Simulation summary

Task: estimate the r²SCAN result for NiBeSi (Pnma, no. 62).
Answer: bulk modulus 178 GPa

Task: estimate the r²SCAN result for LuCdAl (P-6m2, no. 187).
Answer: net spin moment 0.0 Bohr magnetons per atom

Task: estimate the r2SCAN+U result for CrSiO3 (Pnma, no. 62).
Answer: net spin moment 0.0 Bohr magnetons per atom

Q: What does r²SCAN give for InN3 (I4/mcm)?
A: The net spin moment is 0.0 Bohr magnetons per atom.